Computed values

ordered Hf0.5Ti0.5O2 (010) [P21/c] (film thickness 9.5 Å) was studied in DFT-PBE, where its IP equals 7.56 eV.
CaSrSi (001) [Pnma] (film thickness 9.1 Å) was studied in hybrid DFT (HSE06), where its IP equals 2.64 eV.
Within hybrid DFT (HSE06), a two-dimensional structure of Sb2SSeTe [P21/m] (number of layers: 1) is found to have an IP of 5.40 eV.
The (010) surface of In2GaAsP2 [Cc] (6.2 Å film) was studied in r²SCAN+D3(BJ), where its IP equals 5.44 eV.
A two-dimensional structure of α-stannous oxide [P4/nmm] (2-layer-thick film) was studied in PBE+D3(BJ), where its IP equals 4.52 eV. As measured, SnO (P4/nmm) has an ionisation energy of 4.65 eV (film, p-type, measured in air, photoelectron spectroscopy in air).
A thin (0001)-oriented layer of magnesium metatitanate (≈9 Å thick, Ti → Si substitution at the outermost Ti sites) was studied in rev-vdW-DF2, where its IP equals 7.48 eV.
Within DFT (r2SCAN), AlGaNAs (11-20) [P3m1] (film thickness 8.8 Å) is found to have an IP of 4.77 eV.
Within DFT-PBE, scandium(III) oxide (100) [C2/m] (film thickness 11.3 Å) is found to have an IP of 6.31 eV.
A two-dimensional structure of IrTaS4 [Pmn21] (2-layer-thick film) was studied in PBE+D3(BJ) (remark: doubtful), where its IP equals 5.61 eV.
lithium nitride hydride (110) [I41/a] (film thickness 8.5 Å) was studied in RPBE, where its IP equals 3.13 eV.
Within revPBE, thallium arsenic selenide (11-20) [R3m] (film thickness 4.9 Å) is found to have an IP of 4.27 eV.
The (100) surface of Cs3BrI2 [Cmmm] (6.3 Å film) was studied in PBE+D3(BJ), where its IP equals 4.64 eV.